First-principles data

clean W(100), one impact of a neutral 15 eV He atom, incident along the normal, on a line that passes 1.18 Å from W at the top and 1.79 Å from W at the top, slab at 0 K by r2SCAN molecular dynamics (remark: not checked against measurements; one trajectory, not a mean) → kinetic energy of the scattered He 13.61 eV, E_f/E_i of the scattered He 90.7 %, final polar angle of the scattered He atom relative to the surface normal 26 degrees, deflection angle of the reflected He from its incoming direction 154 degrees
C-type yttrium oxide, O-site N, +2 charge state, S = 1/2, symmetry close to C1 by r2SCAN on HSE06 geometries → net unpaired spin on all nitrogen atoms combined 0.69 electrons, net unpaired spin on all oxygen atoms combined 0.27 electrons, net unpaired spin on all yttrium atoms combined 0.04 electrons
OH-terminated amorphous SiO2 (4.1 OH nm⁻²), trichloro(cyclopentadienyl)hafnium adsorbed on a full inhibitor layer of acetic acid (bound by AcOH + OH* → C2H3O2* + H2O; 3.4 per nm²), less one molecule per cell,, 1.45 nm² surface unit cell by transition-state theory on HSE06-D3(BJ)//r2SCAN+rVV10 (remark: not checked against measurements; one patch of a glass that a learned potential made; the slab has a lower form; with estimated vibrations) → activation energy of non-dissociative desorption at 250 °C (Arrhenius) 0.92 eV, log10(k_des/s⁻¹) for molecular desorption at 150 °C 6.8, log10(k_des/s⁻¹) for molecular desorption at 250 °C 9.0, log10(k_des/s⁻¹) for molecular desorption at 350 °C 10.4
wurtzite GaN doped with 16.7% B on the cation sites, 0 GPa, one Ga40B8N48 quasirandom supercell, spatially uniform +P to −P switching through P6_3/mmc by HSE06 on r2SCAN+rVV10 geometries → calculated energy gap (at the transition state) 2.9 eV